Crystal  Symmetry  Case  Theory  Remark  Result  expt.
VPd  No. 123  -  MACE-MPA-0 (machine-learned potential)  -  lowest optical phonon at the zone centre (negative if imaginary) 127.1 cm⁻¹  -
KNaTeBr6  No. 149  -  PET-OMat-S (machine-learned potential)  -  lowest optical phonon at the zone centre (negative if imaginary) 15.52 cm⁻¹  -
Ba2MgCrO6  No. 225  -  hybrid DFT (HSE06)  -  lowest optical phonon at the zone centre (negative if imaginary) 127.8 cm⁻¹  -
Ta4W  No. 166  -4.5% uniaxial strain along [11-20]  hybrid DFT (HSE06)  -  lowest optical phonon at the zone centre (negative if imaginary) 127.1 cm⁻¹  -
Cs3AgBr2  I4/mmm  -  MACE-MPA-0 (machine-learned potential)  -  lowest optical phonon at the zone centre (negative if imaginary) 18.34 cm⁻¹  -
HgPbS2  No. 115  at 0.5 GPa  hybrid DFT (HSE06)  -  lowest optical phonon at the zone centre (negative if imaginary) 22.88 cm⁻¹  -
VNbMoP3  R3  -  PET-MAD-S 1.6 (machine-learned potential)  -  lowest optical phonon at the zone centre (negative if imaginary) 200.8 cm⁻¹  -
AgNa2YCl6  No. 146  -  PET-OMAD-S (machine-learned potential)  -  lowest optical phonon at the zone centre (negative if imaginary) 50.81 cm⁻¹  -
chalcopyrite ZnSnAs2  No. 122  -2.4% uniaxial strain along [001]  DFT (PBEsol)  doubtful: differences from other cells or methods may come from unequal k-meshes, smearings or other settings  lowest optical phonon at the zone centre (negative if imaginary) 57.54 cm⁻¹  -
Ni2CuIn  No. 225  -  SevenNet-0 (machine-learned potential)  -  lowest optical phonon at the zone centre (negative if imaginary) 138.1 cm⁻¹  -
InGa4P2Sb3  No. 160  -  DFT (r2SCAN)  -  lowest optical phonon at the zone centre (negative if imaginary) 35.23 cm⁻¹  -
CsNO3  No. 59  +1% biaxial strain in the (100) plane  DFT (r2SCAN)  -  lowest optical phonon at the zone centre (negative if imaginary) 43.84 cm⁻¹; mean electronic relative permittivity 2.385; long-wavelength refractive index (mean over directions) 1.544  unstrained CsNO3 (hexagonal, P31): refractive index = 1.55
GaSF  No. 160  at 4 GPa  HSE06+D3  -  lowest optical phonon at the zone centre (negative if imaginary) 114.6 cm⁻¹  -
Rb2Li2SeTe  No. 99  on the lattice of K2Li2SeTe  PET-OMAD-S (machine-learned potential)  -  lowest optical phonon at the zone centre (negative if imaginary) 66.69 cm⁻¹  -
CuAl2-type Ta2Ni  I4/mcm  -  SevenNet-l3i5 (machine-learned potential)  -  lowest optical phonon at the zone centre (negative if imaginary) 84.29 cm⁻¹  -
LaAg  Cmcm  -  BEEF-vdW  -  lowest optical phonon at the zone centre (negative if imaginary) 35.96 cm⁻¹  -
BiTeS2  C2  -  DFT (LDA)  -  lowest optical phonon at the zone centre (negative if imaginary) 33.24 cm⁻¹  -
LiInS  No. 63  -  DFT (r2SCAN)  -  lowest optical phonon at the zone centre (negative if imaginary) 11.40 cm⁻¹  -
ordered InP0.5As0.5  No. 12  -  DFT (PBEsol)  -  lowest optical phonon at the zone centre (negative if imaginary) 37.03 cm⁻¹; mean lattice thermal conductivity at 300 K 13.40 W/(m K); mean lattice thermal conductivity at 300 K with a single isotope of each element 13.42 W/(m K)  -
Cd5SSeTe3  No. 160  on the lattice of Hg5SSeTe3  PET-MAD-S 1.6 (machine-learned potential)  -  lowest optical phonon at the zone centre (negative if imaginary) 19.93 cm⁻¹  -
Ta5Pt  No. 65  -  DFT (r2SCAN)  -  lowest optical phonon at the zone centre (negative if imaginary) 82.16 cm⁻¹  -
BSH  No. 11  on the lattice of BSF  DFT (LDA)  -  lowest optical phonon at the zone centre (negative if imaginary) 77.50 cm⁻¹  -
LiTiRhPb  F-43m  +0.5% uniaxial strain along [001]  DFT (PBEsol)  -  lowest optical phonon at the zone centre (negative if imaginary) 163.9 cm⁻¹; mean electronic relative permittivity 22.82; long-wavelength refractive index (mean over directions) 4.777  -
BeCdZn2S4  No. 38  -  vdW-DF2  -  lowest optical phonon at the zone centre (negative if imaginary) 42.23 cm⁻¹  -
Mn2P  No. 129  -  SevenNet-l3i5 (machine-learned potential)  not the ground state  lowest optical phonon at the zone centre (negative if imaginary) 109.6 cm⁻¹  -
SrZrCu2Zn2  P-3m1  -  hybrid DFT (HSE06)  -  lowest optical phonon at the zone centre (negative if imaginary) 69.69 cm⁻¹  -
Na4AuCl3  Pm-3m  -  DFT (PBEsol)  -  lowest optical phonon at the zone centre (negative if imaginary) 35.36 cm⁻¹; mean electronic relative permittivity 3.195; mean lattice thermal conductivity at 300 K 1.615 W/(m K); mean lattice thermal conductivity at 300 K with a single isotope of each element 1.617 W/(m K); long-wavelength refractive index (mean over directions) 1.788; birefringence (extraordinary less ordinary index) 0.000  -
Ag3PO4  No. 164  +0.5% uniaxial strain along [11-20]  DFT (r2SCAN)  -  lowest optical phonon at the zone centre (negative if imaginary) 32.55 cm⁻¹  -
MoPt2  No. 71  -0.8% biaxial strain in the (100) plane  PET-OMat-S (machine-learned potential)  -  lowest optical phonon at the zone centre (negative if imaginary) 102.7 cm⁻¹  -
In3Al2PSb4  R3m  +1% biaxial strain in the (0001) plane  GAM  -  lowest optical phonon at the zone centre (negative if imaginary) 30.29 cm⁻¹  -
VPt3  Pm-3m  +3% uniaxial strain along [001]  HISS  -  lowest optical phonon at the zone centre (negative if imaginary) 114.1 cm⁻¹  -
Cd3PFI2  No. 6  -  DFT (PBEsol)  -  lowest optical phonon at the zone centre (negative if imaginary) 17.66 cm⁻¹  -